Within rev-vdW-DF2, an ordered monolayer of the thiol C4H10S (R-SH → RS* + ½ H2, R = butyl) on bare Nb(110) (5.21 molecules per nm², 2 per cell) (remark: this kind of calculation missed its lab check; such tilts were far too large) is found to have a mean tilt angle θ of the tails relative to the surface normal of 34.5 °. Within rev-vdW-DF2, an ordered monolayer of the phosphonic acid C6H6F9O3P (R-PO(OH)2 → RPO3H* + H*, R = 1H,1H,2H,2H-perfluorohexyl, H* on a surface anion) on rutile TiO2, clean (110) surface (grafting density 3.49 molecules/nm², 2 per simulation cell) (remark: this kind of calculation missed its lab check; sensitive to the slab's thickness; such tilts were far too large; protons moved, so the layer isn't quite the equation's product) is found to have a mean tilt angle θ of the tails relative to the surface normal of 18 °.